Task: estimate the v2-sregTM result for trigonal Ni4Ag3In3 in P-3m1, No. 164.
Answer: near-Fermi-level density of states (DOS, window half-width ≈ 0.4 eV) 0.578 states/eV per atom

Q: What does r2SCAN give for a neutral Hf vacancy (next to 3 Se and 3 Te) in a sheet of Hf2TiSe4Te2 (27-atom cell) (remark: doubtful)?
A: The E_vac − EF is 5.58 eV.